DFT results

We ran r²SCAN on the Ba3B6O11F2 (100) surface (P21) (O-terminated, with 2 Ba beneath) and found that its specific surface energy is 0.90 J m-2.